Computed values

With r2SCAN meta-GGA, we obtain for ZnHgCd2Te3S [Pmm2] a mean electron effective mass of 0.07 electron masses.